Relaxed structures from a DFT study of these cases:
- an O vacancy with added 2 F near the interface of orthorhombic HfO2(100) on amorphous SiO2
- an O vacancy near the interface of orthorhombic HfO2(100) on amorphous SiO2

They can include metastable forms and reference structures, such as a clean host or a free molecule. Learned potentials proposed many of the starting structures, and made any amorphous part.

A periodic cell (F2Hf50O173Si37, charge -2), relaxed in HSE06:
262
Lattice="11.2608 0 0 0.0512 11.2991 0 0 0 25.829" pbc="T T T"
O 9.648 7.963 0.024
O 11.164 10.202 0.04
O 6.709 1.069 0.144
O 2.879 6 0.161
O 4.942 7.619 0.22
O 9.273 1.897 0.27
O 0.35 6.763 0.324
O 7.241 8.839 0.266
O 4.88 4.153 0.406
O 2.444 10.914 0.375
Hf 2.385 1.829 0.951
Hf 9.071 4.111 0.962
Hf 1.097 4.959 0.992
Hf 3.548 9.307 1.124
Hf 11.251 8.563 1.214
Hf 4.62 5.862 1.315
Hf 6.807 10.681 1.269
Hf 10.41 0.606 1.437
Hf 5.87 2.792 1.355
Hf 8.194 7.373 1.419
O 8.752 10.711 1.741
O 4.217 1.601 1.761
O 10.861 3.689 1.839
O 6.557 6.19 1.884
O 1.855 8.42 1.896
O 0.937 1.083 2.425
O 7.66 3.314 2.41
O 2.002 3.382 2.418
O 5.307 10.034 2.383
O 3.176 5.553 2.646
O 8.854 5.583 2.574
O 4.149 7.857 2.642
O 9.883 7.896 2.569
O 6.445 1.011 2.719
O 10.979 10.187 2.667
O 0.707 6.111 2.938
O 5.279 4.024 3.002
O 7.481 8.646 2.972
O 3.014 10.673 2.973
O 9.753 1.621 3.095
Hf 4.582 0.503 3.601
Hf 0.248 2.831 3.619
Hf 2.418 7.287 3.634
Hf 7.039 5.081 3.656
Hf 9.239 9.656 3.737
Hf 7.912 1.794 4.04
Hf 3.416 4.052 4.024
Hf 10.266 6.272 4.042
Hf 5.645 8.542 3.965
Hf 1.255 10.829 3.969
O 3.493 1.975 4.423
O 10.295 4.215 4.516
O 5.814 6.483 4.476
O 1.252 8.754 4.494
O 8.056 11.051 4.517
O 0.506 1.267 4.971
O 7.262 3.545 5.046
O 5.045 10.299 4.971
O 2.735 5.79 5.109
O 9.531 8.076 5.058
O 1.658 3.527 5.194
O 8.437 5.795 5.205
O 3.933 8.016 5.212
O 10.675 10.341 5.245
O 6.151 1.284 5.312
O 4.65 4.237 5.711
O 0.166 6.511 5.721
O 6.931 8.781 5.659
O 2.469 11.057 5.651
O 9.127 2.015 5.751
Hf 2.27 1.791 6.266
Hf 9.051 4.056 6.31
Hf 4.56 6.309 6.276
Hf 0.076 8.625 6.293
Hf 6.795 10.848 6.298
Hf 10.333 0.627 6.643
Hf 8.095 7.395 6.599
Hf 3.607 9.616 6.569
Hf 5.797 2.83 6.701
Hf 1.337 5.098 6.664
O 6.398 6.232 7.118
O 1.92 8.431 7.081
O 4.074 1.719 7.167
O 10.873 3.963 7.167
O 8.629 10.791 7.157
O 0.774 1.285 7.518
O 5.348 10.162 7.55
O 9.878 7.93 7.637
O 7.586 3.417 7.707
O 3.14 5.651 7.676
O 8.739 5.668 7.83
O 4.265 7.92 7.827
O 11.051 10.199 7.814
O 1.979 3.428 7.913
O 6.408 1.148 7.982
O 2.994 10.699 8.231
O 0.764 6.172 8.346
O 7.516 8.529 8.303
O 9.713 1.733 8.446
O 5.232 4.005 8.393
Hf 2.5 7.367 8.847
Hf 9.229 9.718 8.839
Hf 0.188 2.837 8.933
Hf 6.912 5.198 8.918
Hf 4.514 0.571 8.998
Hf 10.185 6.384 9.205
Hf 5.716 8.629 9.236
Hf 3.425 4.112 9.334
Hf 7.826 1.891 9.354
Hf 1.348 10.623 9.474
O 1.095 8.55 9.592
O 5.631 6.559 9.713
O 10.254 4.316 9.822
O 3.551 2.155 9.857
O 8.207 11.206 9.908
O 5.411 10.415 10.043
O 0.714 1.183 10.124
O 9.558 8.15 10.224
O 2.707 5.874 10.294
O 10.603 10.354 10.308
O 7.24 3.704 10.387
O 8.372 5.955 10.39
O 1.581 3.57 10.601
O 3.803 8.251 10.572
O 3.047 11.183 10.648
O 6.144 1.448 10.661
O 11.261 6.541 11.023
O 6.97 8.854 10.953
O 9.075 2.186 11.149
O 4.598 4.346 11.097
Hf 0.074 8.695 11.4
Hf 2.287 1.657 11.461
Hf 8.972 4.241 11.482
Hf 4.427 6.451 11.503
Hf 6.763 10.909 11.581
Hf 9.994 0.434 11.662
Hf 1.213 5.26 11.848
Hf 8.209 7.54 11.845
Hf 5.785 3.018 12.149
O 6.369 6.359 12.175
Hf 3.097 9.676 12.232
F 1.769 8.029 12.371
O 0.239 1.57 12.544
O 10.806 4.022 12.506
O 8.513 10.917 12.492
O 4.089 1.693 12.601
O 4.976 10.555 12.833
F 2.235 0.217 12.944
O 2.954 5.829 12.888
O 9.872 8.191 12.886
O 8.774 5.794 12.976
O 10.98 10.325 12.97
O 6.417 1.227 13.207
O 1.941 3.297 13.226
O 7.448 3.807 13.201
O 4.607 7.693 13.233
Si 0.309 2.91 13.375
O 7.271 8.279 13.549
Si 4.951 0.69 13.611
Si 6.098 7.219 13.591
O 4.671 3.725 13.772
O 0.734 5.843 13.78
Si 10.29 9.293 14.011
Si 7.805 5.137 14.117
O 2.735 9.589 14.215
Si 3.207 3.57 14.368
Si 2.191 6.077 14.376
O 6.524 6.024 14.647
O 11.075 2.721 14.856
O 0.264 8.713 14.877
O 9.151 9.617 15.125
O 4.757 0.711 15.245
O 2.756 4.84 15.243
Si 1.84 8.827 15.258
O 2.877 2.335 15.386
O 2.401 7.315 15.366
O 8.705 4.957 15.461
O 0.389 0.302 15.969
Si 11.071 1.788 16.157
Si 4.109 1.81 16.27
O 9.51 1.605 16.544
O 5.046 3.127 16.516
O 9.463 7.349 16.454
Si 9.161 8.939 16.598
Si 9.38 5.758 16.694
O 1.762 9.503 16.758
O 10.783 5.027 17.061
Si 0.53 10.469 17.143
O 0.58 2.64 17.299
O 7.48 3.053 17.301
O 7.73 9.138 17.397
O 10.375 9.684 17.397
Si 6.019 3.55 17.721
O 3.691 1.35 17.788
Si 8.695 2.156 17.811
Si 11.059 3.807 18.097
O 6.06 5.12 18.143
O 8.594 5.544 18.081
O 0.758 0.033 18.495
O 8.105 0.905 18.629
O 9.714 3.079 18.676
Si 7.031 8.887 18.855
O 5.551 2.702 19.014
Si 7.305 5.784 18.975
O 5.421 9.026 19.154
Si 4.227 1.818 19.267
O 0.664 4.299 19.341
O 7.271 7.356 19.256
O 1.266 6.868 19.675
O 7.735 9.919 19.883
Si 8.406 0.055 19.958
O 0.575 9.344 20.019
Si 0.306 10.915 19.966
O 4.65 0.51 20.091
O 10.014 11.16 20.163
O 3.281 2.654 20.311
O 7.45 5.062 20.407
Si 1.16 5.408 20.364
O 3.074 8.678 20.417
Si 1.536 8.201 20.553
Si 4.677 8.763 20.591
O 2.636 5.079 20.891
O 0.983 0.444 21.123
O 7.914 0.909 21.21
O 5.074 4.326 21.182
O 5.202 7.426 21.335
Si 3.56 3.872 21.383
Si 4.655 0.176 21.678
Si 6.566 4.614 21.677
O 0.193 5.496 21.662
O 5.053 9.911 21.674
O 1.022 7.93 22.066
O 3.238 0.427 22.344
O 7.218 3.265 22.253
Si 7.205 1.671 22.403
O 5.705 1.087 22.496
Si 1.67 0.656 22.552
O 6.48 5.758 22.818
Si 0.446 6.607 22.824
Si 5.457 7.016 22.886
O 3.349 3.631 22.974
O 1.365 2.132 23.135
O 4.077 6.685 23.628
O 1.22 10.871 23.65
O 10.349 6.744 23.673
O 6.168 8.212 23.733
O 8.052 1.387 23.753
O 1.623 6.226 23.834
Si 2.493 2.839 24.114
Si 2.827 6.954 24.662
O 3.294 1.726 24.93
O 2.663 8.478 25.15
Si 5.863 8.664 25.242
Si 1.138 11.051 25.24
Si 7.897 1.913 25.253
Si 10.15 6.421 25.271
O 1.868 3.572 25.471
O 10.639 4.783 25.519
O 7.415 3.411 25.602
O 5.194 10.088 25.616
O 0.574 1.219 25.741
O 8.6 5.879 25.806
